PBEsol on HSE06 geometries predicts that Hf on Al's site next to Hf on Al's site in wurtzite AlN (space group P63mc) (charge +1, spin 1/2, about Cs symmetry, nucleus: N with 3 Al at 1.88 to 1.89 Å and 1 Hf at 2.08 Å, 2.08 Å from the atom with the most spin, mean of 2 alike) has an a_iso(¹⁴N) of 7.68 MHz, an axial part b of the ¹⁴N hyperfine interaction (A∥ = a_iso + 2b) of 1.48 MHz, a C_Q(¹⁴N) of -0.87 MHz and a Voronoi atomic spin population ρ of 0.033 electrons.